Q: What does r²SCAN-D4/SMD//B3LYP-D4 give for the breaking of the Si-O bond of Si(OH)3-OH with HF as the aqueous etchant (6 further explicit waters, etchant at 1 mol/L, associative path) (remark: this method missed its lab check; the change with temperature is unreliable)?
A: The per-bond log10 TST rate (rate in s⁻¹) for 1 M etchant at T = 80 °C is 3.8.